Q: What does r2SCAN + harmonic transition-state theory give for F migration by the interstitial mechanism in NiSi2 [Fm-3m] (under 1 bar each of HF and H2, as if the solution stayed dilute and no compound formed) (remark: not checked against measurements)?
A: The log10 of the permeability in atoms/(m s) (100 °C) is -28.0, the log10 of the permeability in atoms/(m s) (400 °C) is -7.4 and the log10 of the permeability in atoms/(m s) (800 °C) is 2.2.